| Compound | Symmetry | Functional | Volume [Å³/atom] |
|---|---|---|---|
| Bi1 Rb1 Se2 | R-3m | GGA-PBE | 33.1 |
| Si2 Ta1 Ti3 Zn2 | C2/m | GGA-PBEsol | 14.6 |